clean AlSb(110), neutral Zn atom on Al's site, 1.61 nm² cell
functional: rev-vdW-DF2//r2SCAN+rVV10
remark: r2SCAN+rVV10 missed its lab check
segregation energy from the sixth atomic layer to the top atomic layer (negative if favourable): -0.25 eV
segregation energy from the sixth atomic layer to the second atomic layer (negative if favourable): 0.04 eV
segregation energy from the sixth atomic layer to the third atomic layer (negative if favourable): 0.00 eV
segregation energy from the sixth atomic layer to the fourth atomic layer (negative if favourable): -0.01 eV

monoclinic HfO2 [P21/c], N on O's site next to N on O's site, on the O site with 3 Hf neighbours at a mean 2.08 Å and the O site with 3 Hf neighbours at a mean 2.08 Å, net spin 1 μB at charge +3 and 2 μB at charge +2, in a metastable form at charge +2
functional: HISS
remark: it has rearranged away from the named sites; this method missed its lab check
transition level above valence band (+3/+2): 2.84 eV
transition level below conduction band (+3/+2): 3.74 eV

β-silicon nitride, Si–H defect pair (Si_N–H_i), at the N site with 3 Si neighbors (average distance 1.74 Å), spin moment 1 μB in the +1 charge state and 0 μB in the 0 charge state
functional: HISS
remark: one charge is never the lowest (negative U); such values missed their lab check
relaxation energy (charge +1, from the geometry of charge 0): 1.29 eV
Huang Rhys factor (charge +1, from the geometry of charge 0): 25
effective phonon energy (charge +1, along the +1/0 configuration coordinate): 45 meV
relaxation energy (charge 0, from the geometry of charge +1): 1.59 eV
Huang Rhys factor (charge 0, from the geometry of charge +1): 31
effective phonon energy (charge 0, along the +1/0 configuration coordinate): 48 meV

ZrSi2 [Cmcm], dissolved Ir, rich limits set by the pure elements or spontaneous vacancies, ignoring other compounds
functional: optB86b-vdW on r2SCAN geometries
remark: the same calculation in r2SCAN missed its lab check
equilibrium activation energy of diffusion by Si vacancies, from its most stable site (Zr-rich): 1.74 eV
equilibrium activation energy of diffusion by Si vacancies, from its most stable site (Si-rich): 3.45 eV

α-cristobalite SiO2(101) with 4.9 single silanols per nm², reaction B-O-H* + GaMe3 → B-O-GaMe2* + CH4 (next cycle's ligand exchange; following O-H* + BCl3 → O-BCl2* + HCl and then O-BCl2* + H2O → O-BCl(OH)* + HCl and then O-BCl(OH)* + H2O → O-B(OH)2* + HCl; the grafted B is bonded to one O of the surface), 1.63 nm² cell
functional: HSE06-D3(BJ)//r2SCAN+rVV10
remark: r2SCAN+rVV10 missed its lab check on barriers
activation barrier (from the adsorbed state): 1.08 eV
transition-state energy (relative to the separated reactants): 0.24 eV
reverse barrier (from the adsorbed products): 1.55 eV
overall barrier (largest rise from any state to a later one, desorption included): 1.08 eV

amorphous ternary oxide containing indium and gallium in a mole ratio of 1 to 5, O atom (bonded to 1 In and 2 Ga; 3.99 Å from the defect) at interstitial H (charge -1; as H on metal; nearest metals Ga at 1.6 Å, Ga at 1.9 Å, Ga at 2.6 Å, Ga at 2.9 Å and Ga at 3.0 Å)
functional: r2SCAN meta-GGA
remark: not checked against measurements; a learned potential made the glass; usually not the lowest form at this charge; without the cell's charged background, about 0.2 eV higher per unit of positive charge; with the core hole its sign may differ
initial-state O 1s binding-energy shift (relative to its element's mean in the defect-free film): -0.29 eV
initial-state O 1s binding-energy shift (relative to the same atom without the defect): -0.11 eV

oxygen vacancy (V_O) in amorphous indium aluminum zinc oxide with In:Al:Zn = 3:1:2, mean value over the sites
functional: HISS + transition-state theory with r2SCAN prefactors
remark: a learned potential made the glass; not checked against measurements; leaves out hops that are too fast for the theory, which lowers the mean
log10 of the lowest-barrier hop's rate per second (charge +2, the vacancy moves, at 400 °C): 7.7

zinc blende AlN co-doped with 6.25% Mg and 2.08% W on the cation sites, fully relaxed, single Al44Mg3WN48 SQS
functional: HSE06 on r2SCAN+rVV10 geometries
remark: not checked against measurements
highest filled level relative to the wurtzite phase's (aligned at the anions): 0.01 eV
lowest empty level relative to the wurtzite phase's (aligned at the anions): 0.25 eV

gas-phase silylation Rh(EtCp)(cod) + SiH4 → Rh(SiH3)(cod) + EtCpH, EtCpH: 1-ethylcyclopentadiene, cod: 1,5-cyclooctadiene
functional: transition-state theory with Eckart tunneling on PBE0-D3(BJ)//ωB97X-D3(BJ)
remark: not checked against measurements; part of the path wasn't followed, so the barrier may be higher; a lower saddle may exist
log10 of the rate constant in cm³ molecule⁻¹ s⁻¹ (100 °C, high-pressure limit): -31.2
log10 of the rate constant in cm³ molecule⁻¹ s⁻¹ (200 °C, high-pressure limit): -27.3
log10 of the rate constant in cm³ molecule⁻¹ s⁻¹ (300 °C, high-pressure limit): -24.8
log10 of the rate constant in cm³ molecule⁻¹ s⁻¹ (400 °C, high-pressure limit): -22.9

amorphous InGaZnO4 with 6.9 OH/nm², band of the Ga-O stretch of O bonded to Ga and Si (the higher in wavenumber of 2 such; one mode per cell) at the reacting site after the step O-H* + O-Si(SiCl3)Cl2* → (O)2Si(SiCl3)Cl* + HCl (earlier: Si2Cl6 binds at O-H and loses Cl as HCl; SiCl3 = trichlorosilyl), simulation cell of 1.2 nm²
functional: GGA-PBEsol
remark: not checked against measurements; one small patch, and a learned potential made the glass; another conformer than in r2SCAN+rVV10; a dipole slope is far from the other methods'; the product may have lower forms
infrared intensity (per cell, field normal to the surface): 0.1 km/mol

silicon, Se–Te defect pair (SeSi–TeSi), charge +1, spin 1/2, about C3v symmetry, nucleus: Si with 3 Si at 2.33 to 2.34 Å and 1 Se at 2.41 Å, with the most spin, mean of 3 alike
functional: r2SCAN on HSE06 geometries
remark: probably depends on the cell's size; sensitive to the k-mesh; the isotropic part lacks core polarization
isotropic ²⁹Si hyperfine coupling a: -29.1 MHz
axial ²⁹Si hyperfine coupling b (A∥ = a + 2b): -11.0 MHz

wurtzite GaN [P63mc], Cu on Ga's site, neutral, 2 unpaired electrons, 1e20 defects/cm³, averaged over directions
functional: PBEsol (partly with r2SCAN force constants) + T-matrix and Boltzmann transport
remark: the same calculation in r2SCAN missed its lab check; leaves out scattering by the defect's spin or reorientation; rough, as its electronic state depends on the k-points; sensitive to a small gap between the defect's levels
lattice thermal conductivity at 200 K: 90.4 W/(m K)
lattice thermal conductivity at 400 K: 62.5 W/(m K)
lattice thermal conductivity at 600 K: 48.1 W/(m K)

ordered Hf0.5Zr0.5O2 [Pc], Al–F defect pair (AlZr–FO), polar orthorhombic phase, Hf and Zr in alternate (001) planes, charge -1, spin 1/2, on the O site with 1 Hf and 2 Zr at a mean 2.11 Å, about C1 symmetry, nucleus: Hf with 7 O at 2.06 to 2.28 Å, 3.57 Å from the atom with the most spin
functional: PBEsol on HSE06 geometries
net spin on the atom (in its Voronoi cell): 0.004 electrons

gaseous SnCl2(NH2), name: amidodichlorotin
functional: binary-encounter-Bethe (BEB) theory on G0W0 levels//ωB97X-D3(BJ)
remark: not checked against measurements
electron energy at the peak of the ionization cross section: 66 eV

Ru(CO)2* on Al/Ru-terminated RuAl(110)
functional: rev-vdW-DF2
C-O bond length within the adsorbate: 1.25 Å
Ru-O bond length within the adsorbate: 2.14 Å

a Ga vacancy near the interface of pseudomorphic Al0.25Ga0.75N on GaN(0001), 4.2 Å into the Al0.25Ga0.75N from interface 1, the Ga face, (0001), of GaN against Al0.25Ga0.75N, at a site bonded to 4 N
functional: r2SCAN meta-GGA
remark: one site in one model; a metastable level in HSE06; the defect moves or rebonds away from this site; not converged with the cell's size; the same calculation in HSE06 missed its lab check
transition level above valence band of GaN (+3/+2): 0.45 eV

aqueous WO2(OH)-OWO2OH + H3PO4 reaction (W–O cleavage, WO3 cluster model), pathway with the entering group first bound to the metal, at 1 M etchant with 2 more explicit waters
functional: ωB97M-V/C-PCM//B3LYP-D4
remark: this method missed its lab check; the metal has fewer neighbors than in many solids, so may react far more easily than its film; the metal may hold too few waters; ωB97M-V's barriers on metals are below measured ones; forms with a further bridge, which can be much lower, were left out
Gibbs energy barrier at 25 °C (largest rise from the reactants or any minimum reached first, even off the path): 64.3 kJ/mol
log10 of the Eyring rate per bond in s⁻¹ (25 °C, 1 mol/L of etchant): 1.5

the reactant complex of the gas-phase ligand exchange Ru(CH3)2Cl2 + Al(CH3)3 → Ru(CH3)3Cl + Al(CH3)2Cl, triplet
functional: ωB97X-D3(BJ)
Ru-Cl distance (bond that the reaction breaks): 2.42 Å
Ru-Cl Mayer bond order (bond that the reaction breaks): 0.63
Al-C distance (bond that the reaction breaks): 2.03 Å
Al-C Mayer bond order (bond that the reaction breaks): 0.77
Ru-C distance (bond that the reaction forms): 2.52 Å
Ru-C Mayer bond order (bond that the reaction forms): 0.33

fluorinated bixbyite Y2O3(111), with 3.1 bridging F per nm², C atom (in C5H7O2; bonded to 3 H and C; one of 2 alike) of reacted acetylacetone (enol) (split into C5H7O2 (on Y) and H (on O)), coverage 0.52 per nm²
functional: HSE06 ΔSCF on r2SCAN+rVV10 geometries
remark: not checked against measurements; other products may be lower
core-level C 1s binding-energy shift (relative to C bonded to 3 H and C in gaseous Hacac, a mean over 2 such atoms): -0.99 eV

amorphous ternary oxide containing gallium and zinc in a mole ratio of 1 to 2, O atom (bonded to 2 Ga and 2 Zn; 3.82 Å from the defect) at an O vacancy holding one H (charge -1; as H on metal; the missing O was bonded to 4 Zn; nearest metals Zn at 1.7 Å, Zn at 2.0 Å, Zn at 2.3 Å, Zn at 2.7 Å and Zn at 3.3 Å)
functional: HSE06 on r2SCAN geometries
remark: such values missed their lab check; a learned potential made the glass; it may ionize in a larger cell; metals trap two of the electrons, and in HSE06 such forms are almost never as stable as charge +1; includes a lasting rearrangement of the glass
quadrupole coupling C_Q of ¹⁷O: 3.15 MHz

ordered In0.5Al0.5P [P-4m2], C in an interstitial position (C_i), Δμ_i = 0 for all elements, relative to the elemental phases
functional: HSE06 hybrid DFT
remark: a lower state may be missing; not checked against measurements
formation energy with Fermi level in mid gap: 4.45 eV
most stable charge with Fermi level in mid gap: 1 e
formation energy with Fermi level at valence band top (charge +2): 3.20 eV
formation energy with Fermi level at valence band top (charge +1): 3.32 eV
formation energy with Fermi level at valence band top (charge 0): 4.47 eV
formation energy with Fermi level at valence band top (charge -1): 5.88 eV

a-InGaZnO (In:Ga:Zn = 10:1:1), O atom (bonded to 3 In and 1 Ga; to 2 In and 1 Ga without the defect; 2.65 Å from the defect) at interstitial H (charge -1; as a hydroxyl; nearest metals Ga at 2.4 Å, In at 2.6 Å, In at 2.7 Å, In at 2.7 Å and In at 3.2 Å)
functional: r2SCAN meta-GGA
remark: such values missed their lab check; a learned potential made the glass; metals trap two of the electrons, and in HSE06 such forms are almost never as stable as charge +1; includes a lasting rearrangement of the glass
quadrupole coupling C_Q of ¹⁷O: 2.98 MHz
field-gradient asymmetry η: 0.40

monoclinic ZrO2 [P21/c], N on O's site, charge +2, at a 3-fold site of O, C1 symmetry
functional: r2SCAN meta-GGA
bond length N-O (at the defect): 1.387 Å
net spin moment: 1 μB

conversion of surface-bound SiH4 to surface-bound SiH3 and one H adatom on Ru(10-15) with acac preadsorbed at an areal density of 1.8 nm⁻², 1.69 nm² cell, acac: acetylacetonate
functional: harmonic transition-state theory on rev-vdW-DF2
remark: this method missed its lab check on clean surfaces' barriers
log10 of the backward rate constant in s⁻¹ (300 °C, per site at unit coverages): 10.9
log10 of the reaction probability per collision from the gas (300 °C, if the layer doesn't block it): 0.0